The reaction Ni(CO)4 → Ni(CO)3* + CO (neutral ligand's displacement) on α-cristobalite SiO2(101) with 4.9 single silanols per nm² (1.63 nm² cell) was studied in rev-vdW-DF2//r2SCAN+rVV10 (remark: not checked against measurements), where its adsorption energy prior to reaction, negative for binding equals -0.38 eV, its reaction energy after desorption of the gaseous product, relative to the separated reactants equals 0.85 eV, its reaction energy at the most stable site found, from separated reactants to separated products equals 0.72 eV, its E(adsorbed products) − E(separated reactants), before desorption equals 0.72 eV and its ΔE_des of the gaseous product equals 0.13 eV.